Calculations on a free-standing (101) slab of tetragonal (P42/nmc) ZrO2 with 6 cation layers (Zn one cation layer below the outermost, 1 Zn-for-Zr substitution and 1 missing O per 45 Å² cell, nothing adsorbed, axes of the 3.6 × 3.6 × 5.2 Å cell) with one-shot HSE06 on r2SCAN+rVV10 orbitals and geometries (remark: not checked against measurements) yield a solution energy (taking up wurtzite ZnO and giving off monoclinic ZrO2) of 0.437 eV per Zn.